transition-state theory on HSE06-D3(BJ)//r2SCAN+rVV10 run on OH-terminated amorphous Al2O3 (7.2 OH nm⁻²), reaction [C8H11O2Si]* + Mo(CO)6 → [C8H11O2Si]Mo(CO)5* + CO at a full inhibitor layer of trimethoxy(phenyl)silane (bound by SiPh(OMe)3 + H* → SiC8H11O2* + CH4O; 1.8 per nm²), less one molecule per cell,, 1.11 nm² slab cell, gas phase at 10 Pa (remark: not checked against measurements; one patch of a glass that a learned potential made; the slab has a lower form; with estimated vibrations) finished: log10 of the net rate per site in s⁻¹ at 150 °C, ignoring competing reactions = -9.8, log10 of the net rate per site in s⁻¹ at 250 °C, ignoring competing reactions = -8.0, log10 of the net rate per site in s⁻¹ at 350 °C, ignoring competing reactions = -6.8
transition-state theory on optB88-vdW//r2SCAN+rVV10 run on pristine (100) surface of TiN, reaction Mo(MeCp)(CO)2(NO) → O* + C8H7MoNO2* (Mo(MeCp)(CO)2(NO) = dicarbonyl(methylcyclopentadienyl)(nitrosyl)molybdenum) at a full inhibitor layer of aniline (bound by aniline → C6H6N* + ½ H2; 4.5 per nm²), 1.78 nm² slab cell, gas phase at 10 Pa (remark: not checked against measurements; from a constrained structure, not a true saddle; its electronic state is in doubt; the final products' energy is unknown; with estimated vibrations) finished: log10 of the net rate per site in s⁻¹ at 150 °C, ignoring competing reactions = -39.3, log10 of the net rate per site in s⁻¹ at 250 °C, ignoring competing reactions = -32.5, log10 of the net rate per site in s⁻¹ at 350 °C, ignoring competing reactions = -27.8
transition-state theory on r2SCAN+rVV10 run on bare tungsten(110), reaction Hf(OiPr)4 → Hf(OiPr)3* + OiPr* (Hf(OiPr)4 = tetraisopropoxohafnium) at a full inhibitor layer of aniline (bound by aniline → C6H6N* + ½ H2; 2.7 per nm²), less one molecule per cell,, 1.48 nm² slab cell, gas phase at 10 Pa (remark: not checked against measurements; a lower path may exist; an unconfirmed saddle; the product can fall back, so it assumes a further step that takes 1 s; with estimated vibrations) finished: log10 of the net rate per site in s⁻¹ at 150 °C, ignoring competing reactions = -1.4, log10 of the net rate per site in s⁻¹ at 250 °C, ignoring competing reactions = -4.6, log10 of the net rate per site in s⁻¹ at 350 °C, ignoring competing reactions = -6.8
transition-state theory on optB88-vdW//r2SCAN+rVV10 run on bare Cu(111), reaction [C2H4S2]H* + HfCl4 → [C2H4S2]HfCl3* + HCl at a full inhibitor layer of 1,2-ethanedithiol (bound by ethanedithiol → C2H5S2* + ½ H2; 6.1 per nm²), less one molecule per cell,, 1.48 nm² cell, gas at 10 Pa (remark: not checked against measurements; from a constrained structure, not a true saddle; the products lie above the transition state; the reference layer relaxed to a lower form; the separated products may be too high; with estimated vibrations) finished: log10 of the net rate per site in s⁻¹ at 150 °C, ignoring competing reactions = -1.4, log10 of the net rate per site in s⁻¹ at 250 °C, ignoring competing reactions = 0.6, log10 of the net rate per site in s⁻¹ at 350 °C, ignoring competing reactions = 0.8
transition-state theory on HSE06-D3(BJ)//r2SCAN+rVV10 run on OH-terminated amorphous SiO2 (4.1 OH nm⁻²), reaction OH* + Si(nBu)(OH)3 → C4H11O3Si* + H2O (Si(nBu)(OH)3 = butyltrihydroxysilane), 1.45 nm² slab cell, gas phase at 10 Pa (remark: r2SCAN+rVV10 missed its lab check on sticking probabilities; a higher saddle may lie on the way; one patch of a glass that a learned potential made; the adsorbed and transition states count from slightly different forms of the surface; the reference surface relaxed to a lower form; the slab has a lower form) finished: log10 of the net rate per site in s⁻¹ at 150 °C, ignoring competing reactions = -4.7, log10 of the net rate per site in s⁻¹ at 250 °C, ignoring competing reactions = -4.2, log10 of the net rate per site in s⁻¹ at 350 °C, ignoring competing reactions = -4.2, log10 of the net rate per site in s⁻¹ at 450 °C, ignoring competing reactions = -4.2
transition-state theory on optB88-vdW//r2SCAN+rVV10 run on Cl/Si0.5Ge0.5(100)-(2×1) (two Cl per dimer, one on each atom), reaction Cl* + PH2(tBu) → PH(tBu)* + HCl (PH2(tBu) = (tert-butyl)phosphine), 1.22 nm² slab cell, gas phase at 10 Pa (remark: r2SCAN+rVV10 missed its lab check on sticking probabilities; a lower, reacted state exists; one random arrangement of the alloy) finished: log10 of the net rate per site in s⁻¹ at 150 °C, ignoring competing reactions = -4.7, log10 of the net rate per site in s⁻¹ at 250 °C, ignoring competing reactions = -3.8, log10 of the net rate per site in s⁻¹ at 350 °C, ignoring competing reactions = -3.2, log10 of the net rate per site in s⁻¹ at 450 °C, ignoring competing reactions = -2.7
transition-state theory on rev-vdW-DF2//r2SCAN+rVV10 run on Si(100)(2×1) saturated with one NH2/H pair per dimer (all NH2 on one side of the row), reaction Si-H* + MoCl5 → Si-Cl* + MoHCl4, 1.18 nm² slab cell, gas phase at 10 Pa (remark: this method missed its lab check on sticking probabilities; includes a rearrangement of the surface; the adsorbed molecule has a nearly broken bond; with estimated vibrations) finished: log10 of the net rate per site in s⁻¹ at 150 °C, ignoring competing reactions = -0.5, log10 of the net rate per site in s⁻¹ at 250 °C, ignoring competing reactions = 1.8, log10 of the net rate per site in s⁻¹ at 350 °C, ignoring competing reactions = 2.1, log10 of the net rate per site in s⁻¹ at 450 °C, ignoring competing reactions = 1.5
transition-state theory on optB88-vdW//r2SCAN+rVV10 run on bare platinum(111), reaction C4H9S* → C4H9* + S* at a full inhibitor layer of butanethiol (bound by BuSH → C4H9S* + ½ H2; 5.4 per nm²), slab cell with a surface area of 1.67 nm² (remark: r2SCAN+rVV10 missed its lab check on layers' densities and losses; the loss may only thin the layer; the product can fall back, so it assumes a further step that takes 1 s; the products may lie far above their lowest places; the reference surface relaxed to a lower form; with estimated vibrations) finished: log10 of the net rate per site in s⁻¹ at 150 °C, ignoring competing reactions = -0.8, log10 of the net rate per site in s⁻¹ at 250 °C, ignoring competing reactions = -0.7, log10 of the net rate per site in s⁻¹ at 350 °C, ignoring competing reactions = -0.7, log10 of the net rate per site in s⁻¹ at 450 °C, ignoring competing reactions = -0.7
transition-state theory on optB88-vdW//r2SCAN+rVV10 run on amorphous HfO2 with 6.7 OH per nm², reaction O-H* + Hf(NMe2)4 → O-Hf(NMe2)3* + HNMe2 (Hf(NMe2)4 = tetrakis(dimethylamido)hafnium) at a full inhibitor layer of (dimethylamino)dimethyl(3,3,3-trifluoropropyl)silane (bound by SiMe2(C2H4CF3)(NMe2) + H* → SiC5H10F3* + C2H7N; 1.7 per nm²), less one molecule per cell,, 1.19 nm² cell, gas at 10 Pa (remark: not checked against measurements; from a constrained structure, not a true saddle; one patch of a glass that a learned potential made; the true top may be higher; with estimated vibrations) finished: log10 of the net rate per site in s⁻¹ at 150 °C, ignoring competing reactions = 3.8, log10 of the net rate per site in s⁻¹ at 250 °C, ignoring competing reactions = 3.7, log10 of the net rate per site in s⁻¹ at 350 °C, ignoring competing reactions = 2.1
transition-state theory on r2SCAN+rVV10 run on bare ruthenium(0001), reaction Ru(acac)3 → Ru(acac)2* + acac* (Ru(acac)3 = tris(acetylacetonato)ruthenium) at a full inhibitor layer of aniline (bound by aniline → C6H6N* + ½ H2; 1.9 per nm²), 1.57 nm² slab cell, gas phase at 10 Pa (remark: not checked against measurements; an unconfirmed saddle; the product can fall back, so it assumes a further step that takes 1 s; with estimated vibrations) finished: log10 of the net rate per site in s⁻¹ at 150 °C, ignoring competing reactions = -13.2, log10 of the net rate per site in s⁻¹ at 250 °C, ignoring competing reactions = -14.2, log10 of the net rate per site in s⁻¹ at 350 °C, ignoring competing reactions = -14.9
transition-state theory on optB88-vdW//r2SCAN+rVV10 run on bare Co(0001), reaction [C4H9O3P]H* + MoO2Cl2 → [C4H9O3P]MoOCl2(OH)* at a full inhibitor layer of butylphosphonic acid (bound by BuPO3H2 → PC4H10O3* + ½ H2; 5.4 per nm²), less one molecule per cell,, 1.47 nm² cell, gas at 10 Pa (remark: not checked against measurements; from a constrained structure, not a true saddle; the product can fall back, so it assumes a further step that takes 1 s; the top may be a constrained point on the way into the layer; with estimated vibrations) finished: log10 of the net rate per site in s⁻¹ at 250 °C, ignoring competing reactions = -3.1, log10 of the net rate per site in s⁻¹ at 400 °C, ignoring competing reactions = -5.4, log10 of the net rate per site in s⁻¹ at 550 °C, ignoring competing reactions = -6.8
transition-state theory on optB88-vdW//r2SCAN+rVV10 run on wurtzite CoO(0001) with 5.7 bridging OH per nm² (a model of cobalt's native oxide), reaction Ru(acac)2(CO)2 → Ru(acac)(CO)2* + acac* (Ru(acac)2(CO)2 = bis(acetylacetonato)dicarbonylruthenium), 1.40 nm² cell, gas at 10 Pa (remark: r2SCAN+rVV10 missed its lab check on sticking probabilities; a lower path may exist; a lower, reacted state exists; the product can fall back, so it assumes a further step that takes 1 s; this method nearly closes the oxide's gap) finished: log10 of the net rate per site in s⁻¹ at 150 °C, ignoring competing reactions = -5.2, log10 of the net rate per site in s⁻¹ at 250 °C, ignoring competing reactions = -4.9, log10 of the net rate per site in s⁻¹ at 350 °C, ignoring competing reactions = -5.6, log10 of the net rate per site in s⁻¹ at 450 °C, ignoring competing reactions = -7.0
transition-state theory on r2SCAN+rVV10 run on rutile SnO2(110) bearing 4.7 on-top (terminal) OH and 4.7 bridging OH per square nanometre, reaction O-H* + Ru(EtCp)2 → O-Ru(EtCp)* + EtCpH (Ru(EtCp)2 = bis(ethylcyclopentadienyl)ruthenium) at a full inhibitor layer of (dimethylamino)trimethylsilane (bound by SiMe3(NMe2) + H* → SiC3H9* + C2H7N; 2.3 per nm²), less one molecule per cell,, 1.29 nm² slab cell, gas phase at 10 Pa (remark: not checked against measurements; from a constrained structure, not a true saddle; sensitive to the slab's thickness; the product can fall back, so it assumes a further step that takes 1 s; with estimated vibrations) finished: log10 of the net rate per site in s⁻¹ at 150 °C, ignoring competing reactions = -19.0, log10 of the net rate per site in s⁻¹ at 250 °C, ignoring competing reactions = -15.8, log10 of the net rate per site in s⁻¹ at 350 °C, ignoring competing reactions = -12.6
transition-state theory on rev-vdW-DF2//r2SCAN+rVV10 run on Ge(100) (2×1) reconstructed surface with every dimer atom capped by one H, reaction Si2H6 → SiH3* + SiH3*, 1.28 nm² slab cell, gas phase at 10 Pa (remark: this method missed its lab check on sticking probabilities; a lower path may exist; the product can fall back, so it assumes a further step that takes 1 s; with estimated vibrations) finished: log10 of the net rate per site in s⁻¹ at 150 °C, ignoring competing reactions = -24.5, log10 of the net rate per site in s⁻¹ at 250 °C, ignoring competing reactions = -22.0, log10 of the net rate per site in s⁻¹ at 350 °C, ignoring competing reactions = -20.3, log10 of the net rate per site in s⁻¹ at 450 °C, ignoring competing reactions = -19.0
transition-state theory on HSE06-D3(BJ)//r2SCAN+rVV10 run on amorphous MoO3 with 4.1 OH/nm² (model of the native oxide on Mo), reaction C4H9S* + H2 → BuSH + H* at a full inhibitor layer of butanethiol (bound by BuSH + OH* → C4H9S* + H2O; 4.1 per nm²), 1.46 nm² slab cell, gas phase at 10 Pa (remark: r2SCAN+rVV10 missed its lab check on layers' densities and losses; a lower path may exist; one patch of a glass that a learned potential made; the loss may only thin the layer) finished: log10 of the net rate per site in s⁻¹ at 150 °C, ignoring competing reactions = -14.1, log10 of the net rate per site in s⁻¹ at 250 °C, ignoring competing reactions = -10.9, log10 of the net rate per site in s⁻¹ at 350 °C, ignoring competing reactions = -8.7, log10 of the net rate per site in s⁻¹ at 450 °C, ignoring competing reactions = -7.1
transition-state theory on rev-vdW-DF2//r2SCAN+rVV10 run on OH-terminated amorphous TiO2 (4.1 OH nm⁻²), reaction Mo(C6H6)2 → Mo(C6H6)* + C6H6, 1.46 nm² slab cell, gas phase at 10 Pa (remark: this method missed its lab check on sticking probabilities; a lower path may exist; a spin crossing wasn't calculated; a structure isn't fully relaxed; an electron probably moves on adsorption; its electronic state is in doubt; one patch of a glass that a learned potential made; the adsorbed molecule is an ion; the saddle covers only part of the step; the saddle may be that of another motion) finished: log10 of the net rate per site in s⁻¹ at 150 °C, ignoring competing reactions = -2.4, log10 of the net rate per site in s⁻¹ at 250 °C, ignoring competing reactions = -1.5, log10 of the net rate per site in s⁻¹ at 350 °C, ignoring competing reactions = -1.2, log10 of the net rate per site in s⁻¹ at 450 °C, ignoring competing reactions = -0.9
transition-state theory on HSE06-D3(BJ)//r2SCAN+rVV10 run on (0001) face of 4H-SiC with a single hydrogen atom on every outermost silicon, reaction RuO4 → RuO3(H)* + O(H)* (in which its Ru-O bond parts, with what it took from the surface in brackets), 0.98 nm² slab cell, gas phase at 10 Pa (remark: r2SCAN+rVV10 missed its lab check on sticking probabilities; a structure isn't fully relaxed; on the hexagonally stacked one of this polytype's two terraces) finished: log10 of the net rate per site in s⁻¹ at 150 °C, ignoring competing reactions = -9.4, log10 of the net rate per site in s⁻¹ at 250 °C, ignoring competing reactions = -5.3, log10 of the net rate per site in s⁻¹ at 350 °C, ignoring competing reactions = -2.5, log10 of the net rate per site in s⁻¹ at 450 °C, ignoring competing reactions = -0.5
transition-state theory on r2SCAN+rVV10 run on bare molybdenum(110), reaction Ru(acac)2(CO)2 → C12H13O6Ru* + H* (by C-H scission; Ru(acac)2(CO)2 = bis(acetylacetonato)dicarbonylruthenium), 1.54 nm² slab cell, gas phase at 10 Pa (remark: this method missed its lab check on sticking probabilities; a lower path may exist; the adsorbed molecule has a nearly broken bond; with estimated vibrations) finished: log10 of the net rate per site in s⁻¹ at 150 °C, ignoring competing reactions = 4.1, log10 of the net rate per site in s⁻¹ at 250 °C, ignoring competing reactions = 4.1, log10 of the net rate per site in s⁻¹ at 350 °C, ignoring competing reactions = 4.0, log10 of the net rate per site in s⁻¹ at 450 °C, ignoring competing reactions = 4.0
transition-state theory on rev-vdW-DF2//r2SCAN+rVV10 run on amorphous InGaZnO4 with 6.9 OH per nm², reaction HfCl4 → HfCl3* + Cl* at a full inhibitor layer of (dimethylamino)trimethylsilane (bound by SiMe3(NMe2) + H* → SiC3H9* + C2H7N; 3.4 per nm²), less one molecule per cell,, 1.16 nm² cell, gas at 10 Pa (remark: not checked against measurements; from a constrained structure, not a true saddle; one patch of a glass that a learned potential made; the product can fall back, so it assumes a further step that takes 1 s; the slab has a lower form; the top may be a constrained point on the way into the layer; with estimated vibrations) finished: log10 of the net rate per site in s⁻¹ at 150 °C, ignoring competing reactions = 0.7
transition-state theory on rev-vdW-DF2//r2SCAN+rVV10 run on bare C54-TiSi2(001), reaction Hf(NMe2)4 → Hf(NMe2)3* + NMe2* (Hf(NMe2)4 = tetrakis(dimethylamido)hafnium) at a full inhibitor layer of ethanol (bound by EtOH → C2H5O* + H*; 5.1 per nm²), 1.57 nm² cell, gas at 10 Pa (remark: not checked against measurements; from a constrained structure, not a true saddle; the final products' energy is unknown; the inhibitors move aside, over an unknown barrier; the slab has a lower form; with estimated vibrations) finished: log10 of the net rate per site in s⁻¹ at 150 °C, ignoring competing reactions = -34.4, log10 of the net rate per site in s⁻¹ at 250 °C, ignoring competing reactions = -29.2, log10 of the net rate per site in s⁻¹ at 350 °C, ignoring competing reactions = -25.7
transition-state theory on optB88-vdW//r2SCAN+rVV10 run on amorphous Si3N4 with 4.3 F and 4.3 NH per nm², reaction Ru(PhEt)(Et-chd) → Ru(PhEt)* + Et-chd (Ru(PhEt)(Et-chd) = (1-ethyl-1,4-cyclohexadiene)(ethylbenzene)ruthenium), 1.16 nm² cell, gas at 10 Pa (remark: r2SCAN+rVV10 missed its lab check on sticking probabilities; a higher saddle may lie on the way; a lower path may exist; an approximate top, which may be no true saddle; crowded by its periodic images; its edge-sharing tetrahedra may be unusually reactive; one patch of a glass that a learned potential made; the slab has a lower form) finished: log10 of the net rate per site in s⁻¹ at 150 °C, ignoring competing reactions = -10.6, log10 of the net rate per site in s⁻¹ at 250 °C, ignoring competing reactions = -8.6, log10 of the net rate per site in s⁻¹ at 350 °C, ignoring competing reactions = -7.3, log10 of the net rate per site in s⁻¹ at 450 °C, ignoring competing reactions = -6.4
transition-state theory on optB88-vdW//r2SCAN+rVV10 run on disordered RuO2 adlayer on Ru(0001) with surface OH coverage of 3.8 per nm² (model of native RuOx on Ru), reaction RuCp2 → Ru(C5H5)* + C5H5* (RuCp2 = bis(cyclopentadienyl)ruthenium), 1.57 nm² slab cell, gas phase at 10 Pa (remark: r2SCAN+rVV10 missed its lab check on sticking probabilities; a lower path may exist; a structure isn't fully relaxed; its electronic state is in doubt; one patch of a glass that a learned potential made; the product can fall back, so it assumes a further step that takes 1 s; the saddle may be that of another motion) finished: log10 of the net rate per site in s⁻¹ at 150 °C, ignoring competing reactions = -6.8, log10 of the net rate per site in s⁻¹ at 250 °C, ignoring competing reactions = -8.1, log10 of the net rate per site in s⁻¹ at 350 °C, ignoring competing reactions = -9.0, log10 of the net rate per site in s⁻¹ at 450 °C, ignoring competing reactions = -9.7